DFT (PBEsol) predicts that InGa$_{4}$As$_{5}$ [R3m] has a bulk modulus B of 65 GPa.

DFT (PBEsol) predicts that Ag$_{2}$GeSiS$_{4}$ [Fmm2] has a bulk modulus B of 55 GPa.

GAM gives Cs$_{2}$AgSb [Cmcm] a bulk modulus B of 11 GPa.

DFT (PBEsol) gives Bi$_{2}$Se$_{2}$Te [Immm] a bulk modulus B of 24 GPa.

PET-OMAD-S (machine-learned potential) predicts that YPt4CuGa2 [P4/mmm] has a bulk modulus B of 166 GPa.

DFT (PBEsol) gives CsTaO3 [Pm-3m] a bulk modulus B of 195 GPa.

HISS gives AgYScAl [F$\bar{4}$3m] a bulk modulus B of 76 GPa.

SevenNet-0 (machine-learned potential) predicts that InAl$_{2}$As$_{2}$Bi [P3m1] has a bulk modulus B of 47 GPa.

HSE06 hybrid DFT predicts that LaPtZnAl$_{2}$ [I4mm] has a bulk modulus B of 90 GPa.

SevenNet-0 (machine-learned potential) predicts that BaCaAu$_{4}$Si$_{4}$ [Cmmm] has a bulk modulus B of 83 GPa.

HSE12s predicts that Cd$_{2}$SnSiAs$_{4}$ [I$\bar{4}$2m] has a bulk modulus B of 62 GPa.

SevenNet-0 (machine-learned potential) predicts that CaInAsO [P6$_{3}$mc] has a bulk modulus B of 43 GPa.

DFT (PBEsol) gives PbGe$_{3}$Si$_{8}$ [P3m1] a bulk modulus B of 77 GPa.

HSE06 hybrid DFT predicts that LaYInAl [F$\bar{4}$3m] has a bulk modulus B of 58 GPa.

PET-OMat-S (machine-learned potential) gives VWAl [Cmcm] a bulk modulus B of 184 GPa.

DFT (PBEsol) gives Sr$_{2}$CdS$_{3}$ [Immm] a bulk modulus B of 59 GPa.

PET-OMAD-S (machine-learned potential) predicts that Ga$_{5}$As$_{4}$Sb [Imm2] has a bulk modulus B of 60 GPa.

PET-OMat-S (machine-learned potential) predicts that Tl$_{2}$HSI [P4mm] has a bulk modulus B of 10 GPa.

PET-OMat-S (machine-learned potential) gives CsNa2LaCl6 [R3] a bulk modulus B of 13 GPa.

DFT (PBEsol) gives Li$_{7}$O$_{2}$Cl$_{3}$ [I4/mmm] a bulk modulus B of 48 GPa.

rVV10 predicts that Nb$_{3}$Se$_{2}$ [I4/mmm] has a bulk modulus B of 71 GPa.

DFT (PBEsol) predicts that Cs$_{2}$SrHgCl$_{6}$ [Fm$\bar{3}$m] has a bulk modulus B of 28 GPa.

SevenNet-l3i5 (machine-learned potential) gives Sr$_{2}$As$_{2}$O$_{2}$Te$_{3}$ [C2/m] a bulk modulus B of 23 GPa.

DFT (PBEsol) gives SrTlClBr$_{2}$ [P2$_{1}$/m] a bulk modulus B of 18 GPa.

PET-OMat-S (machine-learned potential) gives Sn$_{4}$Pb [I4/m] a bulk modulus B of 41 GPa.

PET-MAD-S 1.6 (machine-learned potential) predicts that CdZrZnSn [Pmmm] has a bulk modulus B of 87 GPa.

MACE-MPA-0 (machine-learned potential) gives Fe$_{2}$Mn$_{5}$CoAl$_{4}$ [I4mm] a bulk modulus B of 133 GPa.

DFT (PBEsol) gives Sr3AuN [Pm-3m] a bulk modulus B of 46 GPa.

DFT (PBEsol) predicts that SrCu$_{4}$In [F$\bar{4}$3m] has a bulk modulus B of 90 GPa.

rVV10 predicts that Sc$_{4}$O$_{4}$I$_{3}$Br [Cm] has a bulk modulus B of 38 GPa.

DFT (PBEsol) gives Mg$_{3}$HgS$_{4}$ [P$\bar{4}$3m] a bulk modulus B of 58 GPa.

PET-OMAD-S (machine-learned potential) gives AgZn2Al [Pmmn] a bulk modulus B of 86 GPa.